Calculations on tetragonal V₄Ta₃Hf₅ (space group I4mm) with PET-OMat-S (machine-learned potential) yield an average volume per atom of 18.4 Å^3/atom.